DFT results

Task: estimate the HSE result for ScO(HCO2) (space group Pmm2).
Answer: computed band gap 3.12 eV

Q: What does r²SCAN give for CaBeC (calcium beryllium carbide) (space group Pnma, No. 62)?
A: The electronic permittivity by r2SCAN is 9.73.